## RaZn2P2 (I4/mmm, No. 139)
r2SCAN shifted to the HSE06 gap results
refractive index at long wavelengths: 3.12
electronic permittivity: 9.71
refractive index at 589 nm: 3.42
birefringence at long wavelengths: 0.115
birefringence at 589 nm: 0.069
onset of direct absorption at 1 per μm: 1.19 eV

## Rb2SnP2 (Ibam, No. 72)
r2SCAN+rVV10 shifted to the HSE06 gap results
refractive index at long wavelengths: 2.40
electronic permittivity: 5.75
refractive index at 589 nm: 2.67
birefringence at long wavelengths: 0.288
birefringence at 589 nm: 0.356
onset of direct absorption at 1 per μm: 2.43 eV

## MgSeO3·2H2O (P21/c, No. 14)
r2SCAN shifted to the HSE06 gap results
refractive index at long wavelengths: 1.66
electronic permittivity: 2.76
refractive index at 589 nm: 1.68
birefringence at long wavelengths: 0.069
birefringence at 589 nm: 0.073
Abbe number: 49

## MgZnCo4S8 (F-43m, No. 216)
r2SCAN shifted to the HSE06 gap results
refractive index at long wavelengths: 2.99
electronic permittivity: 8.93
refractive index at 589 nm: 3.37
onset of direct absorption at 1 per μm: 2.61 eV
calculated onset above band gap: 0.77 eV
onset of direct absorption at 10 per μm: 2.76 eV

## AlAsO4 (C2221, No. 20)
r2SCAN shifted to the HSE06 gap results
refractive index at long wavelengths: 1.55
electronic permittivity: 2.39
refractive index at 589 nm: 1.56
birefringence at long wavelengths: 0.016
birefringence at 589 nm: 0.017
Abbe number: 64
measured: AlAsO4 (trigonal, P3121): refractive index = 1.596 (at 589.6 nm)

## KFe2O4(O2) (P-1)
r2SCAN+U shifted to the HSE06 gap results
refractive index at long wavelengths: 2.53
electronic permittivity: 6.41
refractive index at 589 nm: 3.75
birefringence at long wavelengths: 0.541
birefringence at 589 nm: 1.298
onset of direct absorption at 1 per μm: 1.96 eV

## CsLiTiF6 (Pbcn)
r2SCAN shifted to the HSE06 gap results
refractive index at long wavelengths: 1.52
electronic permittivity: 2.30
refractive index at 589 nm: 1.53
birefringence at long wavelengths: 0.015
birefringence at 589 nm: 0.017
Abbe number: 57

## CsCaSb (P4/nmm)
r2SCAN+rVV10 shifted to the HSE06 gap results
refractive index at long wavelengths: 2.44
electronic permittivity: 5.94
refractive index at 589 nm: 2.82
birefringence at long wavelengths: 0.008
birefringence at 589 nm: 0.037
onset of direct absorption at 1 per μm: 2.55 eV

## MgNi2O4 (I41/a, No. 88)
r2SCAN+U shifted to the HSE06 gap results
refractive index at long wavelengths: 2.41
electronic permittivity: 5.83
refractive index at 589 nm: 2.75
birefringence at long wavelengths: 0.088
birefringence at 589 nm: 0.016
onset of direct absorption at 1 per μm: 2.41 eV

## GdAuS2 (R-3m, No. 166)
r2SCAN+rVV10 shifted to the HSE06 gap results
refractive index at long wavelengths: 2.39
electronic permittivity: 5.70
refractive index at 589 nm: 2.54
birefringence at long wavelengths: 0.298
birefringence at 589 nm: 0.340
Abbe number: 11

## Sr4MgRe2O12 (R-3m, No. 166)
r2SCAN shifted to the HSE06 gap results
refractive index at long wavelengths: 2.24
electronic permittivity: 5.02
refractive index at 589 nm: 2.36
birefringence at long wavelengths: 0.024
birefringence at 589 nm: 0.019
Abbe number: 13

## Sr4GeN4 (P21/c, No. 14)
r2SCAN shifted to the HSE06 gap results
refractive index at long wavelengths: 2.36
electronic permittivity: 5.56
refractive index at 589 nm: 2.67
birefringence at long wavelengths: 0.111
birefringence at 589 nm: 0.151
onset of direct absorption at 1 per μm: 2.03 eV